| compound | space group | theory | interband ε_2 at 0.5 eV | interband ε_2 at 0.75 eV | interband ε_2 at 1 eV | interband ε_2 at 1.25 eV | interband ε_2 at 1.5 eV | interband ε_2 at 2 eV |
|---|---|---|---|---|---|---|---|---|
| Ba₃Ga₄Pd₂ | P-6m2 | r2SCAN | 26 | 29 | 24 | 16 | 23 | 11 |